Calculated properties

## Cr4InAlC2 [P-6m2]
DFT-r2SCAN results
bulk modulus: 119 GPa

## Mo₃Al₂Si₄ [C2, no. 5]
DFT-r2SCAN results
bulk modulus: 200 GPa

## CaVF₅ [C2/c, no. 15]
r2SCAN+U results
bulk modulus: 81 GPa

## Lu6MoSb2 [P-62m]
r2SCAN+rVV10 results
bulk modulus: 72 GPa

## Ba₄GaAs₄ [P4₂/nmc, no. 137]
r2SCAN+rVV10 results
bulk modulus: 40 GPa

## CuNiV4O12 [C2]
r2SCAN+U results
bulk modulus: 73 GPa

## LaCu₂Ge₂ [I4/mmm, no. 139]
DFT-r2SCAN results
bulk modulus: 102 GPa

## Mg₅Ga₂ [Ibam, no. 72]
DFT-r2SCAN results
bulk modulus: 50 GPa